First-principles data

## H-covered Si(110) surface, apart from the reacting sites, reaction Si3H8(g) → Si2H5* + SiH3* (dissociative adsorption) at two bonded surface atoms (bare Si and bare Si), 1.25 nm² surface cell
r2SCAN+rVV10 results
length of the new Si-Si bond in the product (shorter of two): 2.35 Å
length of the new Si-Si bond in the product (longer of two): 2.36 Å

## electron-impact ion-pair formation from gas-phase GeFI2 giving GeI2⁺ and F⁻
B2GP-PLYP-D3(BJ)//ωB97X-D3(BJ) results
remark: not checked against measurements
thermochemical threshold energy at 0 K: 8.93 eV